Mo (space group Im-3m), jump of one solute Cr atom into a neighboring Mo vacancy, 2.73 Å jump with fractional vector 0.5, 0.5, 0.5 by RPBE (remark: not checked against measurements) → energy barrier E_b 1.07 eV